Computed values

| Crystal | Space group | System | Theory | Remark | Substitution energy E_sub [eV] |
|---|---|---|---|---|---|
| MnTa₂S₄Se₂ | P3m1 | vanadium on the Ta site (site 1 of 2), 1 in every 8 substituted | r²SCAN | not the ground state; doubtful: it includes the strain energy of another functional's geometry | 0.42 |
| La₃Ag₂Al₇ | R3̄m | Cu(Ag), 1 in every 8 substituted | SevenNet-l3i5 (machine-learned potential) | - | 0.03 |